According to r2SCAN+rVV10, OH-terminated Si(111) (one OH per top Si) with 5.2 OH per nm² replaced by F (1.15 nm² cell) (remark: from a provisional projection) has a mean ICOHP of the intact back bonds to Si before the modification (surface Si bonded to 1 F of the added atoms) of -5.62 eV and a mean ICOHP of the intact back bonds to Si after the modification (surface Si bonded to 1 F of the added atoms) of -5.70 eV.